* Ba2SrB2O6 in R-3m: mBJ calculated smallest direct gap 6.015 eV
* Zr4Pt4PbGeSn2 in Cm: MGGAC hole mass (harmonic mean over directions) 0.432 m_e
* Ti2CoAl3 in R-3m, at 4 GPa: r2SCAN lattice constant a 5.020 Å, lattice constant c 11.72 Å, density 4.588 g/cm³, mean distance to the nearest neighbour 2.561 Å, shortest distance from Co to its first shell of neighbours 2.432 Å, longest distance from Co to its first shell of neighbours 2.432 Å
* Sb3Al2N5 in I-4m2, No. 119: PBEsol (remark: doubtful: two programs disagree under PBEsol) formation energy -0.10 eV/atom
* PbZnHg2S4 in I-42m, No. 121: LDA calculated band gap 0.59 eV
* In3Al2P3As2 in R3m, No. 160, at p = 3 GPa: HSE06 calculated band gap 1.58 eV
* Cd3MgS2Se2 in P3m1, No. 156: r2SCAN lowest optical phonon at the zone centre (negative if imaginary) 31.98 cm⁻¹, mean lattice thermal conductivity at 300 K 7.849 W/(m K), lattice thermal conductivity across the c axis at 300 K 8.721 W/(m K), lattice thermal conductivity along the c axis at 300 K 6.104 W/(m K), mean lattice thermal conductivity at 300 K with a single isotope of each element 8.117 W/(m K)
* InGaTe2 in P4/mmm, No. 123, at p = 1.5 GPa: PBEsol resistivity at 300 K 20.7 μΩ cm
* CaCrF6 in R-3: HSE06 largest spin moment on one atom 1.731 μB
* RuRh3Pt4 in P4/mmm: AM05 volume 14.4 Å³/atom
* Zr3Sn in P6_3/mmc, No. 194: SCAN density of states within about 0.2 eV of the Fermi level 0.811 states/eV per atom
* FeCd2Ag in P4/mmm, No. 123: r2SCAN formation energy 0.16 eV/atom
* Ge3S2Se4 in P3m1: r2SCAN+rVV10 shear modulus (Hill average) 22.03 GPa, Young's modulus (Hill average) 55.51 GPa, elastic constant C11 136.7 GPa, elastic constant C12 46.49 GPa, elastic constant C13 12.01 GPa, elastic constant C33 31.25 GPa
* Zr2CO in P4/mmm, No. 123: PBEsol formation energy -1.82 eV/atom
* CdHgSeTe in Pm, No. 6: r2SCAN lattice constant a 6.335 Å, lattice constant b 4.513 Å, lattice constant c 9.013 Å, density 6.697 g/cm³, mean distance to the nearest neighbour 2.718 Å, β of the conventional cell 90.03 °
* Ba2HoSbO6 in Fm-3m, No. 225, -3% isotropic strain within the (001) plane: PET-OMat-S (machine-learned potential) (remark: not the ground state) volume 14.7 Å³/atom